Computed values

r²SCAN+rVV10 predicts that the antipolar Pbca phase of ZrO2 with 3.12% of the cations replaced by La, another 3.12% by Sc and 1.56% of the O atoms removed for charge compensation (fully relaxed Zr30LaScO63 supercell, one special quasi-random structure) has an effective coordination of O atoms of 3.4 and an average bond distance of O to its bonded neighbors of 2.147 Å.

r²SCAN+rVV10 predicts that the band of the O-H stretch of OH bonded to Hf and Si (one mode per cell) at the reacting site after the step O-Hf(NEtMe)(OH)2* + H2O → O-Hf(OH)3* + HNEtMe (earlier: Hf(NEtMe)4 binds at O-H and loses NEtMe as HNEtMe, then H2O replaces the grafted group's NEtMe with OH, releasing HNEtMe (twice)) on (101)-oriented alpha-cristobalite SiO2 with 4.9 Q3 Si-OH surface sites per nm² (cell area 1.6 nm²) (remark: such values missed their lab check in r2SCAN+rVV10; the product may have lower forms) has a harmonic frequency of 3692 cm^-1, a ν_anh (Morse estimate) of 3502 cm^-1 and a harmonic wavenumber after deuteration (H → D) of 2688 cm^-1.

DFT-PBEsol predicts that F randomly substituted for Ru in ruthenium aluminide (RuAl) (Pm-3m, cubic) (6.1 defects per 100 lattice sites, i.e. 12% of the Ru sublattice) (remark: many defects may have changed form on relaxing; not fully relaxed) has a typical nearest-neighbour F–F separation of 3.73 Å, a typical separation of F from its nearest Ru neighbour of 2.39 Å, a typical separation of F from its nearest Al neighbour of 1.94 Å, a typical nearest-neighbour Ru–Ru separation of 2.93 Å, a typical separation of Ru from its nearest Al neighbour of 2.54 Å and a typical nearest-neighbour Al–Al separation of 2.91 Å.

PBEsol on HSE06 geometries gives the (V_{O}–Y_{Zr}) defect complex in baddeleyite (zirconia) (charge 0, spin 1/2, on the O site with 3 Zr at a mean 2.09 Å, about C1 symmetry, nucleus: Zr with 6 O at 2.04 to 2.26 Å, with the most spin) a spin density integrated over the atom's Voronoi cell of 0.291 electrons.

r²SCAN ΔSCF on r²SCAN+rVV10 geometries gives a C atom (in C4H9O; bonded to 2 H and 2 C; one of 2 alike) of reacted butanal (turned into C4H9O (with H from the slab, on Ru)) on ruthenium (0001) bearing a complete H adlayer in the fcc positions (0.99 nm⁻² coverage) (remark: not checked against measurements; other products may be lower) an initial-state part of the C 1s shift (relative to C bonded to 2 H and 2 C in gaseous butanal, a mean over 2 such atoms, after adding the adsorbate-free surface's work function) of 0.25 eV.

DD-RSH-CAM predicts that Nb on Al's site in In3AlAs4 (P-43m) (an ordered alloy) has a zero-phonon line (ZPL) for electron capture at q = +1 of 0.67 eV, a reorganisation energy λ for electron capture by a centre of charge +1 of 0.11 eV, an average phonon energy ⟨ħω⟩ for electron trapping at a defect of charge +1 of 25 meV, a lower bound on the electron–phonon coupling strength (Huang–Rhys S) for electron capture at defect charge +1 of 4.6, a classical electron capture barrier for charge state +1 of 0.67 eV and a vertical emission energy for radiative electron capture by the +1 state of 0.55 eV.

r²SCAN with semicore states predicts that an O atom (bonded to 2 In and 1 Ga at 1.84 to 2.15 Å) in amorphous In-Ga oxide (In:Ga = 2:1) (defect-free, quenched sample 6) (remark: such values missed their lab check; a learned potential made the glass) has an electric quadrupole coupling constant C_Q of the O-17 nucleus of 5.10 MHz.

r²SCAN+rVV10 gives a vacuum-separated Hf0.5Zr0.5O2 (101) slab containing 6 cation planes and constructed from the tetragonal structure (space group P42/nmc) (indexed on a 3.6 × 3.6 × 5.2 Å cell, Hf and Zr in alternate planes, with 2 H2O taken up on each face, doped with 1 Si for Hf per 45 Å² cell, dopants in the middle layers) (remark: not checked against measurements; sensitive to the arrangement of H; its sign can depend on which middle layer the dopants took) a doping-induced change in the work function difference between faces (initially higher vacuum-level face minus initially lower) of -0.08 eV.

TASK gives La_Si near the a-La2O3/a-SiO2 interface (interface 1, depth 0.6 Å into a-SiO2, 4 oxygen neighbors) (remark: one site in one model; shallow levels aren't counted) a most stable charge state over the full EF range of the a-La2O3 bandgap of -1 e.

hybrid DFT (HSE06) gives the (Li_{i}–Zn_{Ga}) defect complex in monoclinic gallium oxide (charge +1, spin 1/2, on the Ga site with 4 O at a mean 1.84 Å, about C1 symmetry, nucleus: Li with 4 O at 1.74 to 2.12 Å, 1 Ga at 2.27 Å and 1 Zn at 2.27 Å, part of the defect, 3.55 Å from the atom with the most spin) a smallest-magnitude principal value of the ⁷Li hyperfine tensor of -0.48 MHz, an intermediate-magnitude principal value of the ⁷Li hyperfine tensor of -0.62 MHz and a ⁷Li A-tensor eigenvalue with the largest absolute value of 0.87 MHz.

ωB97M-V//ωB97X-D3(BJ) predicts that the product complex of the gas-phase ligand exchange WBr5 + Al(CH3)2Cl → WBr4Cl + Al(CH3)2Br (doublet) (remark: not checked against measurements; strong spin-orbit coupling is left out) has a H − H(separated reactants) at 298 K of -96.5 kJ mol⁻¹.

r²SCAN ΔSCF predicts that an O atom (neighbours Ga at 1.85 Å (which has 5 O), In at 2.09 Å (5 O), In at 2.12 Å (4 O); 2.53 Å from the defect) at an O vacancy holding one H (charge +1; as H on metal; the missing O was bonded to 2 In, 1 Ga and 1 Zn; nearest metals In at 2.0 Å, In at 2.1 Å, Ga at 2.7 Å, Zn at 2.9 Å and Zn at 3.0 Å) in amorphous 3:2:1 indium-gallium-zinc oxide (remark: not checked against measurements; a learned potential made the glass; without the cell's charged background, about 0.2 eV higher per unit of positive charge) has a ΔBE(O 1s) relative to the O mean in the defect-free film of -0.24 eV.

PBEsol on HSE06 geometries gives Se_{N} in beta-silicon nitride (P63/m, hexagonal) (charge -2, spin 1/2, on the N site with 3 Si at a mean 1.74 Å, about C1 symmetry, nucleus: Si with 3 N at 1.79 to 1.86 Å, 1 Se at 2.36 Å and 1 Si at 2.45 Å, 2.99 Å from the atom with the most spin) (remark: this charge is never the stable one) a spin density integrated over the atom's Voronoi cell of 0.103 electrons.

ωB97M-V/SMD//B3LYP-D4 predicts that the Si–Cl bond-breaking reaction of Si(SiH3)3–Cl, a cluster model for Si following halogen-based etching, with OH⁻(aq) (6 additional explicit water molecules, 1 M etchant, direct pathway without adduct formation) (remark: this method missed its lab check) has a ΔG of the reactant complex vs. separated reactants (25 °C) of 23.7 kJ mol⁻¹ and a Gibbs free energy of the product complex relative to the separated reactants at 25 °C of -76.8 kJ mol⁻¹.

ωB97X-D3(BJ) gives the gas-phase ligand exchange Rh(acac)(cod) + AlCl3 → Rh(cod)Cl + Al(acac)Cl2 (acac: acetylacetonate, cod: 1,5-cyclooctadiene) a TS entropy at 298 K and 1 bar relative to separated reactants (singlet pathway, step 1 of 2) of -181.8 J/(mol K) and a change in zero-point energy from the free reactants to the transition state of step 1 of 2 on the singlet surface of 0.0 kJ mol⁻¹.

HSE06 on r²SCAN geometries gives an In atom (with a share of the trapped electrons; neighbours O at 2.17, 2.21, 2.24, 2.32 and 2.33 Å; nearest metal Ga at 2.66 Å; 1.94 Å from the defect) at an O vacancy holding one H (charge -1; as H on metal; the missing O was bonded to 1 In and 2 Ga; nearest metals Ga at 1.7 Å, In at 1.9 Å, Ga at 2.1 Å, Ga at 3.1 Å and Ga at 3.6 Å) in indium gallium oxide (amorphous, 1 In per 5 Ga) (remark: such values missed their lab check, which had only other elements; a learned potential made the glass; metals trap two of the electrons, and in HSE06 such forms are almost never as stable as charge +1) a ¹¹⁵In NQCC (C_Q) of -258 MHz and an electric field gradient asymmetry parameter of 0.51.

DFT (r2SCAN) predicts that an O atom (bonded to 3 In and 1 Ga; 2.34 Å from the defect) at an O vacancy (charge 0; the missing O was bonded to 2 In and 1 Ga; nearest metals Ga at 1.5 Å, In at 2.4 Å, In at 2.5 Å, Zn at 2.9 Å and Ga at 2.9 Å) in amorphous 2:3:1 indium-gallium-zinc oxide (remark: such values missed their lab check; a learned potential made the glass) has an electric quadrupole coupling constant C_Q of the O-17 nucleus of -3.46 MHz and an electric field gradient asymmetry parameter of 0.71.

DFT (r2SCAN) predicts that an O vacancy with added S near the interface of amorphous Al2O3 on β-Ga2O3(-201) (1.1 Å into the amorphous Al2O3 from interface 1) (remark: one site in one model; one charge is only metastable; the glass itself may hold the carrier; includes a wider rearrangement of the stack; the same calculation in HSE06 missed its lab check) has a Fermi-level position of the +3/+2 charge-state crossover above the β-Ga2O3 VBM of 0.20 eV.

DD-PBE0 on HSE06 geometries gives the (Mg_{Ga}–Li_{Ga}) defect complex in wurtzite gallium nitride (P63mc, hexagonal) (charge -1, spin 1, about Cs symmetry, nucleus: Ga with 4 N at 1.90 to 1.96 Å, 3.93 Å from the atom with the most spin, mean of 2 alike) (remark: the isotropic part lacks core polarization) an A_iso(⁶⁹Ga) of -46.7 MHz and a ⁶⁹Ga anisotropic hyperfine parameter b (A∥ = a + 2b) of 0.86 MHz.

r²SCAN+rVV10//rev-vdW-DF2 gives the MoO2(acac)2* to MoO(acac)2* + O* conversion on the (321) surface of molybdenum precovered with 5.4 silicon atoms per nm² (1.67 nm² cell, acac: acetylacetonate) (remark: the same calculation in rev-vdW-DF2 missed its lab check on clean surfaces' barriers; the clean surface was searched harder than the layer; it binds differently on the clean surface) a change in transition-state energy from the clean surface, with both energies relative to the gas of 2.92 eV.

optB88-vdW//rev-vdW-DF2 gives the reaction Rh(acac)3* + O* → Rh(CH3C(O)CHC(CH2)O)(acac)2* + OH* on Rh(100) (acac: acetylacetonate) (remark: the same calculation in rev-vdW-DF2 missed its lab check) an Ea relative to separately adsorbed reactants of 0.91 eV.

optB88-vdW//rev-vdW-DF2 predicts that MoCl4 on Si-terminated tetragonal MoSi2(112) with 7.3 preadsorbed H atoms per nm² (surface cell area 1.24 nm²) (remark: the same calculation in rev-vdW-DF2 missed its lab check on clean surfaces) has a surface binding energy of the adsorbate, Eb (negative if bound) of -2.01 eV.

rev-vdW-DF2//r²SCAN+rVV10 gives the reaction NH3(g) → N(surface) + 3/2 H2(g) on reconstructed clean C54-TiSi2(001) after adsorption of 11.5 N per nm² (1.57 nm² surface cell) (remark: not checked against measurements; a rebuilt layer, which a real surface needn't reach) a mean differential reaction energy over the range from zero to this coverage of -0.68 eV.

r²SCAN+rVV10 predicts that a short-circuited TiN(001)/PbZr0.5Ti0.5O3(001)/TiN(001) heterostructure with PbZr0.5Ti0.5O3 in the tetragonal P4mm phase (17 cation planes thick, ending in (Zr,Ti)O2, ordered alloy, rock-salt TiN strained to fit the film, abrupt single-domain model, at the interface that the polarization points away from) (remark: not checked against measurements; the electrode is strained by up to 5.5%) has an O(film)–Ti(electrode) contacts per unit interface area of 12.6 per nm², a closest O(film)···Ti(electrode) contact of 2.02 Å, a mean contact distance between the film's oxygen and the electrode's titanium atoms of 2.02 Å, a Zr(film)–N(electrode) contacts per unit interface area of 3.1 per nm², a closest Zr(film)···N(electrode) contact of 2.33 Å and a mean contact distance between the film's zirconium and the electrode's nitrogen atoms of 2.33 Å.

DD-r²SCAN gives the (Te_{Si}–Pt_{Si}) defect complex in diamond cubic silicon (Fd-3m, cubic) (lowest-energy configuration for each charge state) an ε(2+/+) − Ev of 0.24 eV, a pressure coefficient of ε(+2/+1) − EV of 0 meV/GPa and a rate of change with pressure of EC − ET for the (+2/+1) level of -17 meV/GPa.

DFT (LDA) gives layered hexagonal (held flat) AlN with Zr on 6.25% of the cation sites and compensating vacancies on 2.08% of the cation sites (clamped to the wurtzite phase's (0001) plane at 0% biaxial strain, one quasi-random Al44Zr3N48 cell) (remark: not checked against measurements) a lattice parameter a of 3.134 Å and a unit-cell edge c of 4.386 Å.

ωB97M-V/SMD//B3LYP-D4 predicts that HF2⁻ attack on a Si(OH)3-N(CH3)SiH3 cluster representing SiCN with Si–N bond rupture in aqueous medium (3 additional explicit water molecules, 1 M etchant, associative mechanism) (remark: this method missed its lab check; ωB97M-V's Si-N barriers are far below those from measured etch rates) has a gas-phase electronic component of the free-energy barrier at 25 °C of -35.6 kJ mol⁻¹, an implicit solvation term in ΔG‡ (25 °C) of 7.5 kJ mol⁻¹, a ΔZPVE term in ΔG‡ (25 °C) of 20.8 kJ mol⁻¹, a ΔH‡_thermal (25 °C, excl. ZPE) of -3.8 kJ mol⁻¹ and an entropic component of the activation free energy (−TΔS, 25 °C) of 62.0 kJ mol⁻¹.

r²SCAN ΔSCF on r²SCAN+rVV10 geometries predicts that a surface W atom (bonded to 10 W, and to F of the adsorbate; 0.1 Å above the adsorbate-free surface's top heavy atom; one of 7 alike) beside the adsorbed product of the step WF5* → WF4* + F* (earlier: WF6 dissociates at its bond to F) on pristine W(110) (0.88 nm⁻² coverage) (remark: its lab check passed, but had no case like this; the product may have lower forms) has a BE(W 4f7/2) relative to the Fermi edge with single-line experimental calibration of 31.45 eV, a XPS chemical shift of W 4f7/2 from the substrate component of 0.06 eV, a W 4f7/2 CLS in the initial-state approximation, relative to the substrate peak of 0.23 eV and a W 4f7/2 final-state shift vs. the substrate line of -0.17 eV.

r²SCAN + one-dimensional multiphonon theory with HSE06 coupling predicts that the (H_{i}–In_{Hf}) defect complex in baddeleyite-type hafnium oxide (total magnetic moment 1 μB for q = -1 and 0 μB for q = -2, metastable configuration at q = -1) (remark: one charge is never the lowest (negative U); the pair isn't bound at some charges; the host also self-traps holes; from an extrapolated curve; other routes probably dominate; near or past the s-wave limit, so it only shows fast capture; depends on where the coupling is taken; such values missed their lab check badly, and real capture can be far faster) has a hole trapping cross-section at 300 K, direct multiphonon mechanism, trap charge -2 before capture of 8.2e-14 cm².

LAK on r²SCAN geometries gives an O atom (bonded to 3 Ga at 1.87 to 2.03 Å) in amorphous 1:4:1 indium-gallium-zinc oxide (non-defective cell, melt-quench realization 8) (remark: such values missed their lab check; a learned potential made the glass) an electric quadrupole coupling constant C_Q of the O-17 nucleus of 5.54 MHz.

ωB97M-V/SMD//B3LYP-D4 gives the first transition state in the aqueous cleavage of the Si-Si bond of SiF3-SiH3 (a cluster model of silicon) by HF with H3O⁺ (3 further explicit waters, etchant at 1 mol/L, its parts already together, associative path; at this point: Si-F forms and H transfer) a Wiberg bond index (WBI) for the Si-Si bond to the departing group of 0.93, a partial charge on the central Si from IAO population analysis of 1.66 e, an IAO charge on the leaving Si of 0.34 e and a Wiberg bond index of the forming Si–F bond of 0.18.

detailed balance with unit sticking on rev-vdW-DF2 predicts that Al(C2H5)2Cp adsorbed on Al-terminated NiAl(100) (remark: this method missed its lab check on binding energies; an adsorbate's ring lies on the surface, and has nearly left its metal) has a base-10 logarithm of the desorption rate constant in s⁻¹ at 200 °C of -11.0, a base-10 logarithm of the desorption rate constant in s⁻¹ at 300 °C of -5.5 and a base-10 logarithm of the desorption rate constant in s⁻¹ at 400 °C of -1.7.